formula; case; theory; remark; interaction energy at a separation of 0.8 Å [eV]; interaction energy at a separation of 0.9 Å [eV]; interaction energy at a separation of 1 Å [eV]
isolated neutral Sr–Ta atom pair; lowest electronic state found, relative to the separated-atom limit; scalar-relativistic LDA; not checked against measurements; 570.5; 352.4; 221.3